{"formula": "RhSn", "sg": "Pnma", "xc": "r²SCAN", "heat of formation [eV per atom]": -0.49}
{"formula": "Bi3V3O11", "sg": "R-3", "case": "(01-12) surface", "xc": "r²SCAN", "remark": "may be polar", "surface formation energy [J/m^2]": 0.62}
{"formula": "In7SnO12", "sg": "R-3, #148", "xc": "phonons alone in r2SCAN, at 300 K", "r2SCAN electron mean free path at 300 K [nm]": 48.7}
{"formula": "ScZrNb13", "sg": "I4mm, #107", "xc": "r²SCAN", "remark": "the magnetic order is undecided", "maximum local magnetic moment [μB]": 0.18, "net magnetization [T]": 0.02, "absolute value of the spin polarization at EF [%]": 2, "magnetic energy difference ΔE = E_other − EFM (lowest-energy other order) [meV per magnetic atom]": 1}